| Compound | Space group | Theory | Result |
|---|---|---|---|
| chromium pentafluoride (CrF₅) | P2₁2₁2₁ | r²SCAN+U+rVV10 | Vzz at the Cr nucleus 4.43 ×10²¹ V/m²; ηQ(Cr) 0.42; absolute value of the nuclear quadrupole coupling constant of chromium 16.1 MHz; highest-frequency Cr NQR line 8.26 MHz |
| Rb₂KNbOF₅ | I4mm | r2SCAN | density-of-states mass of conduction electrons 9.7 m_e; effective DOS Nc (T = 300 K) 7.6e+20 cm^-3; ΔE to next CB (same spin) 0.00 eV; separation between the spin-up and spin-down conduction band minima 0.09 eV; mh* 26 m_e; density-of-states mass md* for holes 14 m_e |
| La₂InN₃ | C2/c | r2SCAN | K0 95 GPa |
| Zr₂Rh₂BiSb | Pm | r2SCAN | nearest-neighbour bond length d(Zr–Rh) 2.68 angstrom; nearest-neighbour bond length d(Rh–Sb) 2.71 angstrom; nearest-neighbour bond length d(Rh–Bi) 2.75 angstrom |
| Ba₂Rh | P3̄m1 | r²SCAN+rVV10 | mean Bader basin volume V_Bader of Ba 42.1 Å^3; mean Bader basin volume V_Bader of Rh 40.4 Å^3 |
| Ni₅GaAs₂ | Immm | r2SCAN | unscreened Drude plasma energy 4.17 eV; lowest of the three principal unscreened plasma energies 3.34 eV; lowest plasmon excitation energy 18.27 eV; localised surface plasmon Q factor (−ε1/ε2) for 633 nm light 0.47; solar absorptance at zero transmittance 38 %; visible light transmittance of a 10 nm film 32 % |
| Rb₂IrBrCl₅ | I4mm | r²SCAN+rVV10 | magnetization 0.049 T; spin polarisation at the Fermi level -100 % |
| Na2Np2O7 | P21/c | r2SCAN | hole effective mass along the c axis 14 m_e |
| BiPdF6 | Fm-3m | r2SCAN | volume 19.1 Å3/atom |
| K₃AuI₂ | Immm | r²SCAN+rVV10 | mean Bader basin volume V_Bader of K 22.6 Å^3; mean Bader basin volume V_Bader of Au 54.4 Å^3; mean Bader basin volume V_Bader of I 60.8 Å^3 |
| K₃Sc₃HfTe₈ | R3̄m | r²SCAN+rVV10 | nearest-neighbour bond length d(Hf–Te) 2.92 angstrom; nearest-neighbour bond length d(Sc–Te) 2.93 angstrom; nearest-neighbour bond length d(K–Te) 3.45 angstrom |
| La₇Rh₁₇P₁₂ | C2/m | r2SCAN | average Bader charge of La 1.59 e; average Bader charge of Rh -0.32 e; average Bader charge of P -0.48 e |